Computed values

surface reaction AlF2_ads → AlF_ads + F_ads on single-crystal Ru(0001) / rev-vdW-DF2 / r(Al···F) of the scissile bond in the transition structure: 2.66 Å / abs(ν_imag) at the TS, rigid slab: 129 cm^-1 / Bader charge on the adsorbate in the transition state (net): 0.25 e / ZPE correction to E_a,fwd: -0.03 eV
AlFI2_ad → AlI2_ad + F_ad on Al-terminated γ-TiAl (110) / rev-vdW-DF2 / r(Al···F) of the scissile bond in the transition structure: 3.20 Å / abs(ν_imag) at the TS, rigid slab: 106 cm^-1 / Bader charge on the adsorbate in the transition state (net): -1.66 e / ZPE correction to E_a,fwd: -0.02 eV
surface reaction AlHF_ads → AlH_ads + F_ads on single-crystal Mo(110) / rev-vdW-DF2 / r(Al···F) of the scissile bond in the transition structure: 2.33 Å / abs(ν_imag) at the TS, rigid slab: 161 cm^-1 / Bader charge on the adsorbate in the transition state (net): -0.26 e / ZPE correction to E_a,fwd: -0.03 eV
surface reaction Al(CH3)F2_ads → Al(CH3)F_ads + F_ads on single-crystal Rh(211) / rev-vdW-DF2 / r(Al···F) of the scissile bond in the transition structure: 2.53 Å / abs(ν_imag) at the TS, rigid slab: 143 cm^-1 / Bader charge on the adsorbate in the transition state (net): 0.01 e / ZPE correction to E_a,fwd: -0.04 eV
decomposition of chemisorbed or physisorbed AlClF2 to surface-bound AlClF and F on Al/Ni-terminated NiAl(110) / rev-vdW-DF2 / r(Al···F) of the scissile bond in the transition structure: 2.52 Å / abs(ν_imag) at the TS, rigid slab: 96 cm^-1 / Bader charge on the adsorbate in the transition state (net): -0.67 e / ZPE correction to E_a,fwd: -0.03 eV
surface reaction AlF* ⟶ Al* + F* on the Al/Co-terminated CoAl(110) slab / rev-vdW-DF2 / r(Al···F) of the scissile bond in the transition structure: 2.74 Å / abs(ν_imag) at the TS, rigid slab: 120 cm^-1 / Bader charge on the adsorbate in the transition state (net): 0.04 e / ZPE correction to E_a,fwd: -0.02 eV
the reaction AlF2* → AlF* + F* on Al/Ir-terminated IrAl(110) / rev-vdW-DF2 / r(Al···F) of the scissile bond in the transition structure: 2.46 Å / abs(ν_imag) at the TS, rigid slab: 144 cm^-1 / Bader charge on the adsorbate in the transition state (net): 0.25 e / ZPE correction to E_a,fwd: -0.03 eV
the reaction Al(CH3CH(CH2)CH3)3F* → Al(CH3CH(CH2)CH3)3* + F* on Al-terminated Al3Ta(110) / rev-vdW-DF2 / r(Al···F) of the scissile bond in the transition structure: 3.18 Å / abs(ν_imag) at the TS, rigid slab: 125 cm^-1 / Bader charge on the adsorbate in the transition state (net): -1.10 e / ZPE correction to E_a,fwd: -0.02 eV
loss of one F atom from adsorbed AlF3 to the surface, forming AlF2* and F*, on Al-terminated RuAl(100) / rev-vdW-DF2 / r(Al···F) of the scissile bond in the transition structure: 3.37 Å / abs(ν_imag) at the TS, rigid slab: 91 cm^-1 / Bader charge on the adsorbate in the transition state (net): -2.00 e / ZPE correction to E_a,fwd: -0.06 eV
decomposition of chemisorbed or physisorbed AlHF to surface-bound AlH and F on Al/Rh-terminated RhAl(110) / rev-vdW-DF2 / r(Al···F) of the scissile bond in the transition structure: 2.59 Å / abs(ν_imag) at the TS, rigid slab: 126 cm^-1 / Bader charge on the adsorbate in the transition state (net): 0.14 e / ZPE correction to E_a,fwd: -0.01 eV